First-principles data

bare NiSi(010), in the setting Pnma, whose b is the shortest axis, surface Si atom (bonded to 5 Ni and Si, and to N of the adsorbate; 1.6 Å below the adsorbate-free surface's top heavy atom) beside reacted NF3 (split into N (on Ni and Si) and 3 × F (on Si)), coverage 0.89 per nm² by r2SCAN ΔSCF on r2SCAN+rVV10 geometries (remark: its lab check passed, but had no case like this; the thin slab distorts; the surface is metastable, as it has a lower form; other products may be lower) → silicon 2p3/2 electron binding energy below the Fermi level after calibration against a single experimental peak 99.83 eV, Si 2p3/2 BE shift from the substrate signal 0.26 eV, Si 2p3/2 core-level shift excluding final-state screening, relative to the same line of the substrate 0.10 eV, Si 2p3/2 XPS shift due to final-state effects, measured from the substrate's own peak 0.16 eV